Simulation summary

crystal	system	functional	remark	⁷¹Ga C_Q [MHz]	asymmetry η_Q of the quadrupole coupling tensor
am-InGaZnO4	Ga atom (bonded to 4 O; 3.45 Å from the defect) at an O vacancy (charge 0; the missing O was bonded to 1 In and 3 Zn; nearest metals In at 1.6 Å, Zn at 1.8 Å, Zn at 2.2 Å, Zn at 2.6 Å and In at 3.2 Å)	r2SCAN	such values missed their lab check; a learned potential made the glass	17.8	0.46